Q: What does GFN1-xTB (tight binding) give for ordered InP$_{0.2}$As$_{0.8}$ in Imm2?
A: The atomic volume is 27.8 Å^3/atom.

Task: estimate the DFT-PBEsol result for LuCuO$_{2}$ (lutetium copper oxide) in P6$_{3}$/mmc.
Answer: hole effective mass m$_{h}$* harmonically averaged over directions 1.387 m_0, polycrystalline shear modulus in the Voigt-Reuss-Hill approximation 37.65 GPa, E$_{VRH}$ 103.3 GPa, single-crystal elastic constant C11 197.0 GPa and single-crystal elastic constant C12 68.38 GPa

Q: What does PET-OMAD-S (machine-learned potential) give for CaO (calcium oxide) (shear strain of +4.5% between the [110] and [001] directions)?
A: The strain-induced change in total energy is 6.371 meV/atom and the σ$_{shear}$ is 3.397 GPa.

Q: What does DFT (LDA) give for the Ag-Zr-Al compound AgZr$_{2}$Al in P4/mmm?
A: The elastic Debye temperature θ$_{D}$ is 343.2 K.

Task: estimate the r2SCAN+SOC result for Cu$_{2}$HgSnSTe$_{3}$ in Cm (P = 4.5 GPa).
Answer: density of states N(E) averaged over approximately E$_{F}$ ± 0.2 eV 0.032 states/eV per atom

Task: estimate the PET-OMat-S (machine-learned potential) result for the Ca-Pd-Sn compound CaPd$_{2}$Sn in R$\bar{3}$m.
Answer: formation energy from the elements -0.72 eV/atom

Task: estimate the optB88-vdW result for Si$_{2}$CSn in Fmm2 (biaxially strained by +1.2% in the (001) plane).
Answer: strain-induced change in total energy 3.151 meV/atom and average of the two in-plane principal stresses (tension taken as positive) 2.139 GPa

Task: estimate the DFT (LDA) result for Na$_{2}$SrGeBr$_{6}$ in R3.
Answer: formation energy from the elements -1.80 eV/atom

Task: estimate the SevenNet-l3i5 (machine-learned potential) result for In$_{2}$SnBr$_{2}$I$_{2}$ in C2/m.
Answer: bulk modulus B$_{0}$ 10 GPa

Q: What does MS-PBEl give for Mg$_{2}$AlBiO$_{6}$ (magnesium aluminum bismuth oxide) in R3 (remark: doubtful)?
A: The hole effective mass m$_{h}$* harmonically averaged over directions is 1.913 m_0.

Q: What does PBEsol+SOC give for Si3GeSn2 in I-4m2 (+3% biaxial strain in the (001) plane, other dimensions held)?
A: The strain-induced change in total energy is 19.81 meV/atom and the average of the two in-plane principal stresses (tension taken as positive) is 3.914 GPa.

Task: estimate the DFT-PBEsol result for ordered Hf$_{0.5}$Zr$_{0.5}$O$_{2}$ in Pc.
Answer: formation energy from the elements -3.54 eV/atom